At the HISS level, the (100) surface of Na3CoO2 in P42/mnm (9.3 Å film) shows an ionization potential of 3.8 eV.

According to HSE06, the (11-20) surface of RaCa2As2 in P-3m1 (9.7 Å film) has an ionization potential of 3.9 eV.

At the r2SCAN+D3(BJ) level, a sheet of Hf2ZrS3Se3 in P31m (2 layers) (remark: doubtful) shows an ionization potential of 6.2 eV.

According to LDA, the (100) surface plane of ordered Cd₀.₈Hg₀.₂O in C2/m (4.8 Å thick film) has an ionization potential of 5.0 eV.